DFT results

formula; symmetry; case; method; volume [Å³ per atom]
Ni-Ag-Sn compound Ni₄Ag₅Sn₃; P3m1; at 4.5 GPa; PBEsol; 15.1
TaNbO₅ (tantalum niobium oxide); Pmm2; +2% biaxial strain in the (100) plane; PBE; 14.6
BiRuO₃ (bismuth ruthenium oxide); R3m; -; PBEsol; 12.5
CsRbPtCl₆ (cesium rubidium platinum chloride); F4̄3m; at 4.5 GPa; LDA; 22.2
NbTi2Si6; C222; +1.5% uniaxial strain along [010]; PBE; 14.5
W-Mo compound WMo; R3̄m; at 6 GPa; PBEsol; 15.6
BiSbTe3; R3m; -; PBE+D3(BJ); 32.6
CrMoC₂ (chromium molybdenum carbide); R3̄m; -; SevenNet-0 (machine-learned potential); 9.6